We ran HSE06 on C_O + H near the interface of amorphous Al2O3 on amorphous InGaZn4O7 (in the amorphous Al2O3, 0.3 Å away from interface 1) (remark: one site in one model; includes a wider rearrangement of the stack; not checked against measurements) and found that its binding energy (positive if bound) relative to interstitial H 6.9 Å into the amorphous InGaZn4O7 (Fermi level at the CBM of amorphous InGaZn4O7) is 0.01 eV.